Simulation summary

compound & case & method & remark & q_Bader(reacting B) at the TS [e] & q_Bader(reacting F) at the TS [e] \\
\hline
α-cristobalite SiO2(101) slab with 4.9 single Si–OH groups per square nanometer of surface & reaction O-BF2* + H2O → O-BF(OH)* + HF (co-reactant's ligand exchange; following O-H* + BF3 → O-BF2* + HF; the grafted B is bonded to one O of the surface), 1.63 nm² supercell & r²SCAN+rVV10 & charges from the smooth valence density & 2.45 & -0.80 \\